The reaction [CH3O3S]* + Ru(EtCp)2 → EtCp* + [CH3O3S]Ru(EtCp) (Ru(EtCp)2 = bis(ethylcyclopentadienyl)ruthenium) at a full inhibitor layer of methanesulfonic acid (bound by MeSO3H + OH* → CH3SO3* + H2O; 0.7 per nm²) on methylated amorphous SiO2 (a model of SiOCH), with 2.8 Si-CH3 and 1.4 OH per nm² (1.45 nm² cell, gas at 10 Pa) was studied in transition-state theory on r2SCAN+rVV10 (remark: not checked against measurements; a higher saddle may lie on the way; from a constrained structure, not a true saddle; one patch of a glass that a learned potential made; the slab may have a lower form; with estimated vibrations), where its log10 of the net rate per site in s⁻¹ at 150 °C, ignoring competing reactions equals -41.3, its log10 of the net rate per site in s⁻¹ at 250 °C, ignoring competing reactions equals -33.6 and its log10 of the net rate per site in s⁻¹ at 350 °C, ignoring competing reactions equals -28.4.